Simulation summary

Crystal  Case  Theory  Remark  Energy relative to Ab Bc stacking [meV per unit cell]  Spacing of the atomic planes bounding the van der Waals gap [Å]
parallel bilayer of BN midway between Ab Bc and Ab Ca stacking  at -4% biaxial strain, sites lettered from the bottom, anions in capitals  r2SCAN+rVV10  not checked against measurements  3.83  3.315